DFT results

Formula, Symmetry, Method, Compression modulus [GPa]
Sb4O7, No. 2, DFT (PBEsol), 52